We ran HSE06 hybrid DFT on a V_As–H complex near the pseudomorphic In₀.₅Ga₀.₅As/InP(001) interface (at a depth of 0.8 Å in the In₀.₅Ga₀.₅As from interface 1) (remark: one site in one model; not checked against measurements) and found that its energy gained by moving H from an interstitial site 8.9 Å into In₀.₅Ga₀.₅As to the bound site, EF at the gap centre of In₀.₅Ga₀.₅As is 0.97 eV and its E_bind(H) w.r.t. H_i 8.9 Å into In₀.₅Ga₀.₅As, positive if bound, EF at CBM(In₀.₅Ga₀.₅As) is 1.49 eV.